Computed values

Crystal  Space group  System  Functional  Remark  Result
Sn<sub>3</sub>Ge<sub>2</sub>S<sub>10</sub>  P-3m1  ε<sub>biax</sub> = -1.6% in the (0001) plane  rev-vdW-DF2  -  calculated energy band gap 0.50 eV
Mg<sub>2</sub>SiTe<sub>2</sub>Se<sub>2</sub>  Fmm2  -  SevenNet-0 (machine-learned potential)  doubtful: it relaxed to a cell whose proportions differ from the given one's by over 8%  Voigt–Reuss–Hill shear modulus 10.30 GPa; Hill-averaged Young's modulus 27.37 GPa; maximum zone-centre vibrational frequency of the computational cell 413.7 cm⁻¹; ΔE<sub>mix</sub> vs. I-42m Mg<sub>2</sub>SiSe<sub>4</sub> and I-42m Mg<sub>2</sub>SiTe<sub>4</sub> -6.458 meV atom⁻¹; Poisson's ratio ν<sub>H</sub> in the Hill approximation 0.328; longitudinal acoustic velocity (polycrystalline average) 3.236 km/s